Calculated properties

Q: What does HSE06@PBE give for zinc gallium oxide (Zn$_{2}$Ga$_{2}$O$_{5}$) (P6$_{3}$/mmc, hexagonal) (lattice parameters set to Zn$_{2}$In$_{2}$O$_{5}$ values)?
A: The calculated minimum direct energy gap is 2.232 eV.